monoclinic Cl7 Mo1 Re1 (P21/c, no. 14) was studied in r2SCAN+U+rVV10, where its maximum local magnetic moment equals 2.07 Bohr magnetons and its net magnetization equals 0.00 T.
Within r2SCAN+D4, rhombohedral I1 Nb1 Se1 (R3m, no. 160) (remark: the magnetic order is undecided) is found to have a maximum local magnetic moment of 0.45 Bohr magnetons, a net magnetization of 0.07 T and an energy advantage of parallel spin alignment over the best alternative arrangement of 0.0 meV per magnetic atom.
Within DFT (r2SCAN), orthorhombic Ga8 Np3 Pt3 (Immm, no. 71) (remark: the magnetic order is undecided) is found to have a maximum local magnetic moment of 3.90 Bohr magnetons, a net magnetization of 0.56 T and a modulus of the electron spin polarization P(EF) of 47 %.
hexagonal Be2 Gd1 Sc1 Si2 (P-6m2, no. 187) was studied in DFT (r2SCAN), where its maximum local magnetic moment equals 7.17 Bohr magnetons, its net magnetization equals 0.90 T, its modulus of the electron spin polarization P(EF) equals 8 % and its energy advantage of parallel spin alignment over the best alternative arrangement equals 24 meV per magnetic atom.
monoclinic Cr3 Rb1 S5 (C2/m, no. 12) was studied in DFT (r2SCAN), where its maximum local magnetic moment equals 2.77 Bohr magnetons.
trigonal Ag15 Ni2 O3 (P-3m1, no. 164) was studied in DFT-PBEsol, where its maximum local magnetic moment equals 0.80 Bohr magnetons, its net magnetization equals 0.00 T, its modulus of the electron spin polarization P(EF) equals 0.0 % and its energy advantage of parallel spin alignment over the best alternative arrangement equals -39 meV per magnetic atom.
Within DFT (r2SCAN), orthorhombic Cr1 Li1 Se2 (Pnma, no. 62) is found to have a maximum local magnetic moment of 2.91 Bohr magnetons, a net magnetization of 0.00 T and an energy advantage of parallel spin alignment over the best alternative arrangement of -0.9 meV per magnetic atom.
Within r2SCAN+U+rVV10, tetragonal cobalt(II) iodide (CoI2) (I-42d, no. 122) is found to have a maximum local magnetic moment of 2.57 Bohr magnetons, a net magnetization of 0.00 T and an energy advantage of parallel spin alignment over the best alternative arrangement of -33 meV per magnetic atom.